With r2SCAN+U, we obtain for Sr4MnTaO8 [Cmmm] an electron effective mass m_e* along the a direction of 1.1 m0, an electron effective mass along the c axis of 1.1 m0 and an electron effective mass m_e* along the b direction of 8.2 m0. Calculations on Zr2Pt2SnGe [Pm] with r2SCAN yield an E(VB) − E(VB−1) of 0.00 eV. With r2SCAN, we obtain for CaLaCu [Cmcm] a volume per atom of 31.0 Å^3/atom. Calculations on Sr2MgIrGa2 [Ibam] with r2SCAN yield a number of electrons in occupied 5d states per Ir atom of 8.2, an occupied Ir 5d band center relative to the Fermi level of -2.52 eV, a number of electrons in occupied 4s states per Ga atom of 1.5, an occupied Ga 4s band center relative to the Fermi level of -6.40 eV, a number of electrons in occupied 4p states per Ga atom of 3.0 and an occupied Ga 4p band center relative to the Fermi level of -2.07 eV. Calculations on V7Mo [R-3m] with r2SCAN yield a number of electrons in occupied 3d states per V atom of 4.0, an occupied V 3d band center relative to the Fermi level of -1.40 eV, a number of electrons in occupied 4d states per Mo atom of 5.5 and an occupied Mo 4d band center relative to the Fermi level of -2.28 eV. With r2SCAN, we obtain for K3PuV2O8 [P-3m1] a nearest-neighbour V–O distance of 1.65 Å, a nearest-neighbour Pu–O distance of 2.31 Å and a nearest-neighbour K–O distance of 2.54 Å. Calculations on Y2PdGa7 [P4mm] with r2SCAN yield a ρλ along the worst axis of 63.6 ×10⁻¹⁶ Ω m². Calculations on CaV2O6 (calcium metavanadate) [C2/m] with r2SCAN yield a stiffness coefficient c46 of 19.9 GPa.